Calculated properties

r2SCAN+U gives monoclinic SnFeZnF6 in No. 5 a width of the fully spin-polarized energy window below the VBM of 0.80 eV and a CBM offset between the two spin channels of 0.11 eV.
r2SCAN+rVV10 gives triclinic C7H4CuN4O3 in No. 2 a width of the fully spin-polarized energy window below the VBM of 0.05 eV and a CBM offset between the two spin channels of 2.29 eV.